crystal	space group	system	method	remark	result
HfSiO₄	I4₁/amd	Si_Hf–Ti_Hf complex, lowest-energy structure taken separately for each charge	DD-r2SCAN	the supercell may bias an open shell's anisotropy; not checked against measurements	lowest principal value of the elastic dipole tensor for q = +1, EF = E_VBM (positive = expansive) -34.1 eV; P2 (principal elastic dipole components ordered P1 ≤ P2 ≤ P3, positive = expansive), q = +1, EF = E_VBM -27.2 eV; largest principal elastic dipole component, q = +1, Fermi level referenced to and set at the VBM (positive sign for lattice dilation) -11.7 eV
bixbyite In₂O₃	Ia-3	Mg_In–Vac_In complex, lowest-energy structure taken separately for each charge	r²SCAN	the pair may not be bound; the supercell may bias an open shell's anisotropy; not checked against measurements	lowest principal value of the elastic dipole tensor for q = -3, EF = E_VBM (positive = expansive) 1.3 eV; P2 (principal elastic dipole components ordered P1 ≤ P2 ≤ P3, positive = expansive), q = -3, EF = E_VBM 2.5 eV; largest principal elastic dipole component, q = -3, Fermi level referenced to and set at the VBM (positive sign for lattice dilation) 7.5 eV
4H-SiC	-	As_Si–Si_C complex, lowest-energy structure taken separately for each charge	r²SCAN	not checked against measurements	lowest principal value of the elastic dipole tensor for q = -1, EF = E_VBM (positive = expansive) 17.6 eV; P2 (principal elastic dipole components ordered P1 ≤ P2 ≤ P3, positive = expansive), q = -1, EF = E_VBM 31.2 eV; largest principal elastic dipole component, q = -1, Fermi level referenced to and set at the VBM (positive sign for lattice dilation) 39.2 eV
alpha-quartz GeO₂	-	point defect Coᵢ, in the energetically most favorable arrangement on its migration route	GGA-PBEsol	a rival form or path lies close; the supercell may bias an open shell's anisotropy; not checked against measurements	lowest principal value of the elastic dipole tensor for q = +2, EF = E_VBM (positive = expansive) 0.6 eV; P2 (principal elastic dipole components ordered P1 ≤ P2 ≤ P3, positive = expansive), q = +2, EF = E_VBM 2.4 eV; largest principal elastic dipole component, q = +2, Fermi level referenced to and set at the VBM (positive sign for lattice dilation) 3.0 eV
alpha-quartz SiO₂	P3₂21	N_O–Sn_Si complex, lowest-energy structure taken separately for each charge	DD-r2SCAN	the supercell may bias an open shell's anisotropy; not checked against measurements	minimum principal component of the elastic dipole tensor for q = 0 (positive = expansive) 0.0 eV; middle principal value of the elastic dipole tensor Pij at q = 0 (positive = expands the crystal) 3.7 eV; P1 in the 0 charge state (elastic dipole principal values ordered P1 ≥ P2 ≥ P3, positive for dilatation of the crystal) 7.6 eV
alpha-Al₂O₃	-	N_O–Zr_Al complex, lowest-energy structure taken separately for each charge	DD-r2SCAN	the supercell may bias an open shell's anisotropy; not checked against measurements	lowest principal value of the elastic dipole tensor for q = -1, EF = E_VBM (positive = expansive) 15.8 eV; P2 (principal elastic dipole components ordered P1 ≤ P2 ≤ P3, positive = expansive), q = -1, EF = E_VBM 30.0 eV; largest principal elastic dipole component, q = -1, Fermi level referenced to and set at the VBM (positive sign for lattice dilation) 33.7 eV
GaN	-	Ca_Ga–S_N complex, lowest-energy structure taken separately for each charge	DD-r2SCAN	not checked against measurements	minimum principal component of the elastic dipole tensor for q = 0 (positive = expansive) 21.4 eV; middle principal value of the elastic dipole tensor Pij at q = 0 (positive = expands the crystal) 32.7 eV; P1 in the 0 charge state (elastic dipole principal values ordered P1 ≥ P2 ≥ P3, positive for dilatation of the crystal) 32.7 eV
beta-Ga2O3	C2/m	Ca on Ga's site next to Mg on Ga's site, in its lowest form at each charge	HSE	not checked against measurements	minimum principal component of the elastic dipole tensor for q = 0 (positive = expansive) 6.4 eV; middle principal value of the elastic dipole tensor Pij at q = 0 (positive = expands the crystal) 21.3 eV; P1 in the 0 charge state (elastic dipole principal values ordered P1 ≥ P2 ≥ P3, positive for dilatation of the crystal) 25.2 eV